crystal & symmetry & case & method & result \\
\hline
La4As2SbBi & P2/m, monoclinic & - & r2SCAN & unit cell dimension a 7.820 Å; lattice parameter b 4.516 Å; lattice parameter c 7.877 Å \\
SnS2 & I4_1/amd, tetragonal & - & r2SCAN & unit cell dimension a 7.382 Å; lattice parameter c 10.43 Å \\
PbHgS2 & P3m1, trigonal & - & HSE06 & unit cell dimension a 4.182 Å; lattice parameter c 7.104 Å; crystal density 7.284 g/cm3; ⟨dNN⟩ 2.615 Å; mean S–neighbor distance (3 nearest neighbors) 2.656 Å \\
Fe5PtPd2Ni2 & P4mm, tetragonal & substitutional Co on the Fe site (next to 4 Fe, 4 Ni and 4 Pd), with 10% cobalt & PBEsol & unit cell dimension a 2.612 Å; lattice parameter c 18.02 Å; average distance from the dopant site to its 12 nearest neighbors 2.571 Å; atomic volume change ΔΩ/Ω0 -0.384 % \\